Simulation summary

Compound  Symmetry  Case  Method  Remark  Result
low quartz (silica)  -  vacancy–F defect pair (v_Si–F_O), charge +1, atom: Si with 1 F at 1.58 Å and 3 O at 1.61 to 1.62 Å, 1.6 Å from the defect  r2SCAN meta-GGA  -  ground-state q_Bader(Si) 3.24 e; change in Si Bader charge relative to the perfect crystal 0.01 e
clean β-Si₃N₄(0001) surface  -  surface Si atom (bonded to 3 N, and to O of the adsorbate; 0.2 Å below the adsorbate-free surface's top heavy atom; one of 2 alike) beside reacted acetylacetone (enol) (split into C5H7O2 (on N and Si) and H (on N)), coverage 0.67 per nm²  r²SCAN on r²SCAN+rVV10 geometries  the surface is metastable, as it has a lower form; other products may be lower  ground-state partial charge on Si from Bader analysis 3.12 e; final-state partial charge on Si from Bader analysis, including the charge of the core hole 3.14 e; peak-to-peak variation of the initial-state silicon 2p3/2 shift among like atoms 0.09 eV
bare Si(100), with buckled dimers (p(2×2))  -  surface Si atom (bonded to 4 Si, and to Al of the adsorbate; 1.7 Å below the adsorbate-free surface's top heavy atom) beside intact adsorbed AlHMe2, coverage 0.85 per nm²  r²SCAN on r²SCAN+rVV10 geometries  at best metastable, as a reacted form is lower  ground-state partial charge on Si from Bader analysis -0.75 e; final-state partial charge on Si from Bader analysis, including the charge of the core hole -1.62 e
4H-SiC  P63mc  interstitial Ta, 4H polytype, charge +3, atom: Si with 3 C at 1.76 to 1.92 Å, 1 Ta at 2.27 Å and 1 Si at 2.62 Å, 2.3 Å from the defect  r2SCAN meta-GGA  -  ground-state q_Bader(Si) 2.34 e; change in Si Bader charge relative to the perfect crystal -0.39 e
bare (010) surface of NiSi (space group Pnma, b < a and b < c)  -  surface Si atom (bonded to 4 Ni and Si, and to C of the adsorbate; 0.2 Å above the adsorbate-free surface's top heavy atom) beside reacted AlMeCl2 (split into AlCl2 (on Ni and Si) and CH3 (on Si)), coverage 0.89 per nm²  r²SCAN on r²SCAN+rVV10 geometries  the thin slab distorts; the surface is metastable, as it has a lower form; other products may be lower  ground-state partial charge on Si from Bader analysis 0.99 e; final-state partial charge on Si from Bader analysis, including the charge of the core hole 0.06 e
amorphous Al2O3 with 7.2 OH per nm²  -  Si atom (bonded to 4 Cl, and to O of the surface) of intact adsorbed SiCl4, coverage 0.90 per nm²  r²SCAN on r²SCAN+rVV10 geometries  one small patch, and a learned potential made the glass; the surface is metastable, as it has a lower form; a bond of the surface opens  ground-state partial charge on Si from Bader analysis 2.94 e; final-state partial charge on Si from Bader analysis, including the charge of the core hole 2.34 e; Bader electrons gained by the adsorbate upon core-hole creation (overestimates the charge transfer) 0.22
clean CoSi₂(111) with the surface stacking sequence Si/Co/Si  -  surface Si atom (bonded to 3 Co and Si, and to O of the adsorbate; 1.3 Å below the adsorbate-free surface's top heavy atom) beside adsorbed atomic O, coverage 0.91 per nm²  r²SCAN on r²SCAN+rVV10 geometries  a bond of the surface opens  ground-state partial charge on Si from Bader analysis 1.16 e; final-state partial charge on Si from Bader analysis, including the charge of the core hole 0.31 e